First-principles data

* Mg<sub>5</sub>Cu (P-62m): rVV10 (remark: doubtful: it includes the strain energy of another functional's geometry) formation energy per atom 0.00 eV/atom
* Nb<sub>2</sub>IrAl<sub>3</sub> (P6<sub>3</sub>/mmc): HSE06 (remark: doubtful: it includes the strain energy of another functional's geometry) formation energy per atom -0.74 eV/atom
* Ir2PtGe4 (C2/m): PBEsol formation energy per atom -0.33 eV/atom
* ordered LiHf<sub>1.5</sub>Zr<sub>0.5</sub>N<sub>3</sub> (Cm): r²SCAN formation energy per atom -1.80 eV/atom
* In2Ga3AlP4Sb2 (Cm): SOGGA formation energy per atom -0.15 eV/atom
* ordered BeHg<sub>0.5</sub>Zn<sub>0.5</sub>S<sub>2</sub> (Cm): r2SCAN-L (remark: doubtful: it includes the strain energy of another functional's geometry) formation energy per atom -0.76 eV/atom
* Ta<sub>4</sub>CN<sub>3</sub> (P-6m2): PET-MAD-S 1.6 (machine-learned potential) formation energy per atom -1.15 eV/atom
* CsRbTlSb (Imm2): r²SCAN formation energy per atom -0.45 eV/atom
* monoclinic WO3 (P21/c): r²SCAN (remark: doubtful: it includes the strain energy of another functional's geometry) formation energy per atom -2.31 eV/atom [experimental value: formation enthalpy = -842.91 kJ/mol, or -2.184 eV/atom (single crystal, 298.15 K, bomb calorimetry)]
* NbV<sub>3</sub>O<sub>8</sub> (Pm): r²SCAN formation energy per atom -2.65 eV/atom
* ordered Be<sub>2</sub>Hf<sub>0.25</sub>Zr<sub>0.75</sub> (Fmmm): PBEsol formation energy per atom -0.16 eV/atom
* WNi<sub>3</sub>Zn<sub>2</sub> (P4/mmm): HSE06 (remark: doubtful: it includes the strain energy of another functional's geometry) formation energy per atom -0.10 eV/atom
* RhZnSb (F-43m): HSE06 (remark: doubtful: it includes the strain energy of another functional's geometry) formation energy per atom -0.48 eV/atom
* Ag<sub>5</sub>Pd<sub>3</sub>Al (Imm2): PBEsol formation energy per atom -0.21 eV/atom
* ordered Hf<sub>0.5</sub>Zr<sub>0.5</sub>Se<sub>0.5</sub>Te<sub>1.5</sub> (Cm), two-dimensional (2D) nanosheet, 1 layer thick: r²SCAN (remark: doubtful: it includes the strain energy of another functional's geometry) formation energy per atom -1.14 eV/atom
* ordered GdPd<sub>2</sub>Si<sub>1.5</sub>Ge<sub>0.5</sub> (Amm2): PBEsol formation energy per atom -0.97 eV/atom